DFT results

Formula  System  Theory  Remark  Result
amorphous indium gallium zinc oxide with an atomic ratio of In:Ga:Zn = 4:1:1  In atom (neighbours O at 2.03, 2.06, 2.06 and 2.11 Å; nearest metal Zn at 3.15 Å; 2.37 Å from the defect) at an O vacancy (charge +2; the missing O was bonded to 3 In and 1 Ga; nearest metals In at 2.2 Å, In at 2.4 Å, Ga at 2.6 Å, In at 2.8 Å and In at 3.8 Å)  LAK on r²SCAN geometries  such values missed their lab check, which had only other elements; a learned potential made the glass; the sign means little, as η is near 1  C_Q (e²qQ/h) of ¹¹⁵In 201 MHz; electric field gradient asymmetry parameter 1
N⁺ fragment ion production via e⁻ + N2H → NH + N⁺ + 2e⁻ in the gas phase  parent molecule: diazenyl radical  r²SCAN-D4//ωB97X-D3(BJ)  not checked against measurements; the neutral has a lower form  thermochemical reaction threshold ΔE(0 K) 20.70 eV
electron-attachment-induced cleavage of vapor-phase HfH2Cl into neutral HfH2 and the atomic chlorine anion  -  r²SCAN-D4//ωB97X-D3(BJ)  not checked against measurements  thermochemical reaction threshold ΔE(0 K) 1.98 eV
N on O's site in amorphous In-Zn oxide (In:Zn = 1:3)  at an O site originally bonded to Zn at 1.92 Å, Zn at 1.96 Å, Zn at 1.99 Å, Zn at 2.02 Å, Fermi level at the conduction band minimum, against ½N2 and ½O2  DFT-HSE06  a learned potential made the glass; not checked against measurements, and a related check on crystals missed; one site in one model  E_f (q = +1) 4.78 eV; E_f (q = -1) 4.41 eV
vapor-phase elimination of atomic H from C2H3Cl to give CH2CCl  parent molecule: chloroethylene  CCSD(T)//ωB97X-D3(BJ)  not checked against measurements  bond strength (BDE, 0 K) 4.62 eV
InGaZnO4 with an amorphous structure  12 O atoms (those within 4 Å of the defect) at interstitial H (charge -1; as H on metal; nearest metals Ga at 1.8 Å, In at 1.9 Å, Ga at 2.7 Å, Zn at 3.0 Å and In at 3.1 Å)  DFT-r2SCAN  not checked against measurements; a learned potential made the glass; usually not the lowest form at this charge; without the cell's charged background, about 0.2 eV higher per unit of positive charge  average initial-state O 1s BE shift vs. the same atoms in the defect-free cell -0.17 eV
bare Si(100)-p(2×2) surface with asymmetric dimers  one impact of a neutral 35 eV Ar atom, incident along the normal, on a line that passes 1.79 Å from Si at the top and 0.84 Å from Si 1.4 Å below the top, slab at 0 K, at the moment of the greatest force on the projectile  r²SCAN molecular dynamics  one trajectory, not a mean  instantaneous force on the projectile 26.7 eV/Å; nearest-neighbour projectile–Si separation d_NN 1.62 Å; instantaneous penetration depth of the projectile from the topmost host atom (negative above it) 0.41 Å; kinetic energy of the projectile 18.88 eV
a-SiO2 (1 OH per 6 Si, Si36O75H6 supercell)  reaction Si-OH + H2 → Si-H + H2O of one molecule with one Si-OH bond, single site chosen for low TS energy, bond length: 1.62 Å, attacked Si coordination: 4 O, leaving O coordination: 1 H + 1 Si, bond angle at that O: 118°  PBE0-D3(BJ) on r²SCAN+rVV10 geometries  not checked against measurements; the glass is a bond-switching model  relative energy ΔE of the reactant complex (free gas + empty glass = 0) 0.00 eV